GeSiC (space group I-4m2), As substituting for Si, 1 in 10
functional: r2SCAN meta-GGA
lattice constant c: 14.81 Å
mean distance from the doped site to its 2 nearest neighbours: 2.308 Å
change in volume per atom: 1.262 %

LaPtGa2Ge (space group No. 42)
functional: r2SCAN meta-GGA
lattice constant c: 10.53 Å
density: 9.014 g/cm³
mean distance to the nearest neighbour: 2.608 Å
mean distance from Ga to its 4 nearest neighbours: 2.610 Å
mean distance from Ge to its 4 nearest neighbours: 2.666 Å

CaWO4 (space group I41/a), Hf substituting for Ca, 25% Hf
functional: r2SCAN meta-GGA
remark: doubtful: the run may have ended in a false, metastable or unconverged electronic or spin state
lattice constant c: 10.95 Å
change in volume per atom: -7.628 %

1T-silicon ditelluride (space group No. 164), point defect Cd_Si, 1/9 substitution
functional: r2SCAN+rVV10
remark: doubtful
lattice constant c: 6.819 Å